Calculated properties

LAK on r2SCAN geometries run on Cl-doped anatase TiO2 (I41/amd) with 0.781% of the O sites substituted (4.6×10²⁰ cm⁻³), periodic charge-neutral dopants, lattice of the undoped crystal from r2SCAN, site point group m, no spin-orbit coupling (remark: the same calculation in HSE06 missed its lab check; another form is close in energy, and other methods may prefer it) finished: m_opt,∥c (undoped host, RBA, matched electron concentration) = 5.13 m_0, Drude effective mass transverse to the c axis of the dopant-free host with the same number of electrons in rigid bands = 0.563 m_0
TASK on r2SCAN geometries run on crystalline InAlP2 (P-4m2) with 6.8×10²⁰ cm⁻³ of Cd impurities at 6.25% In-site occupancy, ordered-alloy model without spin-orbit coupling, periodic arrangement of neutral dopant atoms, undoped bulk r2SCAN cell dimensions (remark: the same calculation in HSE06 missed its lab check) finished: Drude optical mass parallel to c for the rigid valence bands of the undoped host with the same number of holes = 0.723 m_0, optical mass m*_opt normal to c (undoped host, rigid bands, same hole concentration) = 0.613 m_0
r²SCAN run on GaAlAs2 (space group P-4m2) with 12.5% of the Ga atoms replaced by Mg (1.4×10²¹ cm⁻³), ordered-alloy model without spin-orbit coupling, periodic arrangement of neutral dopant atoms, undoped bulk r2SCAN cell dimensions (remark: the same calculation in HSE06 missed its lab check) finished: Drude optical mass parallel to c for the rigid valence bands of the undoped host with the same number of holes = 0.510 m_0, optical mass m*_opt normal to c (undoped host, rigid bands, same hole concentration) = 0.510 m_0
HSE06 on r2SCAN geometries run on 2H-CdS (P6₃mc) doped with I at 6.25% of the S sites (1.2×10²¹ I per cm³), periodically repeated neutral impurity, at the pure host's r2SCAN+rVV10 lattice constants, SOC not included (remark: this method missed its lab check) finished: m_opt,∥c (undoped host, RBA, matched electron concentration) = 0.460 m_0, Drude effective mass transverse to the c axis of the dopant-free host with the same number of electrons in rigid bands = 0.493 m_0
HSE06 on r2SCAN geometries run on germanium-doped Ga2O3 in the α (R-3c) phase (Ge on 6.25% of Ga sites, 2.6×10²¹ Ge atoms per cm³), neutral dopants in a periodic supercell, undoped r2SCAN lattice parameters, without SOC (remark: this method missed its lab check) finished: m_opt,∥c (undoped host, RBA, matched electron concentration) = 0.538 m_0, Drude effective mass transverse to the c axis of the dopant-free host with the same number of electrons in rigid bands = 0.501 m_0